First-principles data

According to r2SCAN, the (001) surface of MnCu3As2 (P4mm) (slab: large) has a H adsorption energy (r2SCAN) of 0.40 eV, a r²SCAN adsorption energy of CO of -0.61 eV and an E<sub>ads</sub>(H) − E<sub>ads</sub>(CO) (r²SCAN) of 1.00 eV.
According to r2SCAN, the (001) surface of MoAs2Se (P-1) (slab: large) (remark: relaxed again to a volume 9% larger than its try's) has a H adsorption energy (r2SCAN) of -0.57 eV, a r²SCAN adsorption energy of OH of -0.36 eV and an E<sub>ads</sub>(H) − E<sub>ads</sub>(OH) (r²SCAN) of -0.21 eV.
According to r2SCAN, a (210)-oriented ThAs<sub>2</sub> surface (Pnma, orthorhombic) has a H adsorption energy (r2SCAN) of -0.28 eV, a r²SCAN adsorption energy of NH<sub>2</sub> of -0.59 eV and an E<sub>ads</sub>(H) − E<sub>ads</sub>(NH<sub>2</sub>) (r²SCAN) of 0.31 eV.
According to r2SCAN, a (001)-oriented RbBaTa<sub>2</sub>Nb<sub>3</sub>O<sub>9</sub> surface (P4mm, tetragonal) (slab: large) has a H adsorption energy (r2SCAN) of -0.39 eV, a S adsorption energy (r2SCAN) of -1.53 eV and a r2SCAN adsorption energy of H relative to that of S of 1.14 eV.
At the r2SCAN level, a (0001)-oriented Li<sub>3</sub>Ge surface (R-3m, rhombohedral) (slab: large) shows a H adsorption energy (r2SCAN) of -0.10 eV, a r²SCAN adsorption energy of CH<sub>3</sub> of 0.60 eV and an E<sub>ads</sub>(H) − E<sub>ads</sub>(CH<sub>3</sub>) (r²SCAN) of -0.70 eV.
At the r2SCAN level, ZrGa2 (Imma) (slab: large) shows a H adsorption energy (r2SCAN) of -0.14 eV, a N adsorption energy (r2SCAN) of -0.87 eV and a r2SCAN adsorption energy of H relative to that of N of 0.73 eV.
At the r2SCAN level, Mg3Zr4N7 (C2/m) shows a H adsorption energy (r2SCAN) of -0.07 eV.
According to r2SCAN, a (001)-oriented Ta<sub>18</sub>Ru<sub>7</sub> surface (I4/mmm, tetragonal) (slab: large) has a H adsorption energy (r2SCAN) of -0.40 eV.
At the r2SCAN level, a (0001)-oriented Ni<sub>9</sub>CdInSnN<sub>3</sub> surface (P3m1, trigonal) (slab: large) shows a H adsorption energy (r2SCAN) of -1.27 eV.
At the r2SCAN level, a (113)-oriented Mn<sub>2</sub>FeGaAl<sub>2</sub> surface (Amm2, orthorhombic) shows a H adsorption energy (r2SCAN) of -0.54 eV.
According to r2SCAN, a (001)-oriented Ti<sub>2</sub>VCN<sub>2</sub> surface (I4/mmm, tetragonal) (slab: large) has a H adsorption energy (r2SCAN) of 0.51 eV.
According to r2SCAN, a (112)-oriented V<sub>3</sub>B<sub>4</sub> surface (Immm, orthorhombic) has a H adsorption energy (r2SCAN) of -0.72 eV, a r²SCAN adsorption energy of OH of -0.94 eV and an E<sub>ads</sub>(H) − E<sub>ads</sub>(OH) (r²SCAN) of 0.21 eV.
According to r2SCAN, a (310)-oriented NiCu<sub>2</sub>Be<sub>2</sub> surface (P4/mbm, tetragonal) has a H adsorption energy (r2SCAN) of -0.73 eV, a r²SCAN adsorption energy of CH<sub>3</sub> of 0.51 eV and an E<sub>ads</sub>(H) − E<sub>ads</sub>(CH<sub>3</sub>) (r²SCAN) of -1.24 eV.
At the r2SCAN level, the (100) surface of CsTa2WTeSe3S2 (Pmm2) shows a H adsorption energy (r2SCAN) of 0.67 eV.
At the r2SCAN level, a (001)-oriented Hf<sub>5</sub>Re<sub>3</sub>Hg<sub>3</sub> surface (P4/nmm, tetragonal) shows a H adsorption energy (r2SCAN) of 0.36 eV.
According to r2SCAN, a (001)-oriented Ti<sub>12</sub>Mo<sub>4</sub>N<sub>15</sub> surface (I4/mmm, tetragonal) (slab: large) has a H adsorption energy (r2SCAN) of -0.57 eV, a N adsorption energy (r2SCAN) of -1.45 eV and a r2SCAN adsorption energy of H relative to that of N of 0.88 eV.
According to r2SCAN, a (111)-oriented CrB-type NiB surface (slab: large) has a H adsorption energy (r2SCAN) of -0.40 eV, a S adsorption energy (r2SCAN) of -1.36 eV and a r2SCAN adsorption energy of H relative to that of S of 0.96 eV.
According to r2SCAN, the (021) surface of ZrGe2 (Cmcm) (slab: large) has a H adsorption energy (r2SCAN) of -0.19 eV.
At the r2SCAN level, a (311)-oriented TiTaGe<sub>4</sub> surface (F222, orthorhombic) (slab: large) shows a H adsorption energy (r2SCAN) of -0.26 eV.
At the r2SCAN level, a (1-20)-oriented Ta<sub>8</sub>Mo<sub>4</sub>AsSe<sub>23</sub> surface (P1, triclinic) shows a H adsorption energy (r2SCAN) of -0.34 eV.
At the r2SCAN level, the (001) surface of Zr8C5O4 (P21/m) (slab: large) shows a H adsorption energy (r2SCAN) of 0.54 eV.
At the r2SCAN level, a (0001)-oriented Ni<sub>3</sub>InSn<sub>4</sub>Sb surface (P3m1, trigonal) shows a H adsorption energy (r2SCAN) of 0.05 eV, a r²SCAN adsorption energy of CO of -0.34 eV and an E<sub>ads</sub>(H) − E<sub>ads</sub>(CO) (r²SCAN) of 0.39 eV.
According to r2SCAN, a (121)-oriented Cu<sub>4</sub>Ga surface (I4/m, tetragonal) (slab: large) has a H adsorption energy (r2SCAN) of -0.40 eV, a S adsorption energy (r2SCAN) of -1.28 eV and a r2SCAN adsorption energy of H relative to that of S of 0.88 eV.
At the r2SCAN level, a (001)-oriented Ni<sub>4</sub>Zn<sub>3</sub>Sn surface (Pmmn, orthorhombic) (slab: large) shows a H adsorption energy (r2SCAN) of -0.59 eV, an O adsorption energy (r2SCAN) of 0.51 eV and a r2SCAN adsorption energy of H relative to that of O of -1.09 eV.